| crystal | symmetry | case | functional | remark | result |
|---|---|---|---|---|---|
| Au6Sn2Bi(001) slab | C2/c | film 3.5 angstroms in thickness | DFT (PBEsol) | - | calculated band gap 0.0 eV |
| Ga2SeS | R3m | sheet, 3 layers | vdW-DF-C09 | doubtful | ionization energy 5.3 eV |
| NaCuClI | P3m1 | neutral Cu vacancy, 36-atom cell, from the pure elements | SevenNet-0 (machine-learned potential) | - | formation energy -0.4 eV |
| Ga3SiCN3 | Pm | point defect V_C^0, 32-atom supercell | DFT (LDA) | doubtful: the moment doesn't fit the electron count, so bands are partly filled on this k-mesh | net spin moment of the cell 1.855 μB; largest spin moment on one atom 0.278 μB |